Computed values

Compound	Symmetry	Case	Theory	Remark	Electronic DOS in a window of about ±0.2 eV centered on the Fermi energy [states/eV per atom]
AuAg2Bi2	No. 64	+2.4% (100) biaxial strain	r2SCAN+D4	doubtful	0.405
Pb5GeSi2	Cm	-	GGA-PBE	-	0.210